DFT results

MoRu2 (P63/mmc), (0001) surface, 13.0 Å film | DFT-r2SCAN | mean distance to the nearest neighbour 2.601 Å | distance between the film's outermost nuclei 10.75 Å | shortest distance between two atoms 2.592 Å
BaNiSn₂(11-20) slab (R-3m, rhombohedral), 4.3-Å-thick slab | DFT-r2SCAN | mean distance to the nearest neighbour 2.826 Å | distance between the film's outermost nuclei 2.415 Å | shortest distance between two atoms 2.554 Å
Ni2AgCu5 (Pmm2), (110) surface, 4.2 Å film | DFT-r2SCAN | mean distance to the nearest neighbour 2.448 Å | distance between the film's outermost nuclei 2.466 Å | shortest distance between two atoms 2.337 Å
ScPd2In2 (P-3m1), (0001) surface, 10.9 Å film | DFT-r2SCAN | mean distance to the nearest neighbour 2.720 Å | distance between the film's outermost nuclei 9.184 Å | shortest distance between two atoms 2.694 Å
Cd₂Hg₂ZnS₅(0 1 0) slab (Cm, monoclinic), 8.1-Å-thick slab | DFT-HSE06 | mean distance to the nearest neighbour 2.414 Å | distance between the film's outermost nuclei 6.611 Å | shortest distance between two atoms 2.271 Å
VS (P-6m2), (11-20) surface, 6.2 Å film | DFT-PBEsol | mean distance to the nearest neighbour 2.314 Å | distance between the film's outermost nuclei 5.062 Å | shortest distance between two atoms 2.287 Å
Tl₂RuCl₂Br₄(0 0 1) slab (C2/m, monoclinic), 5.8-Å-thick slab | DFT-r2SCAN | mean distance to the nearest neighbour 2.596 Å | distance between the film's outermost nuclei 2.897 Å | shortest distance between two atoms 2.305 Å
Ti6N5 (C2/m), (110) surface, 4.3 Å film | DFT-r2SCAN | mean distance to the nearest neighbour 1.971 Å | distance between the film's outermost nuclei 3.248 Å | shortest distance between two atoms 1.918 Å
Sr5N2S2 (C2/m), (010) surface, 9.7 Å film | DFT-PBEsol | mean distance to the nearest neighbour 2.586 Å | distance between the film's outermost nuclei 7.435 Å | shortest distance between two atoms 2.449 Å
PbVO3Cl (Pnma), (001) surface, 7.1 Å film | DFT-r2SCAN | mean distance to the nearest neighbour 2.030 Å | distance between the film's outermost nuclei 6.901 Å | shortest distance between two atoms 1.590 Å
TaMoB(0 0 1) slab (Cmcm, orthorhombic), 7.9-Å-thick slab | DFT-r2SCAN | mean distance to the nearest neighbour 2.213 Å | distance between the film's outermost nuclei 6.165 Å | shortest distance between two atoms 1.776 Å
Pb3Sn2Se2Te3 (R3m), (11-20) surface, 6.6 Å film | DFT-HSE06 | mean distance to the nearest neighbour 2.822 Å | distance between the film's outermost nuclei 4.647 Å | shortest distance between two atoms 2.528 Å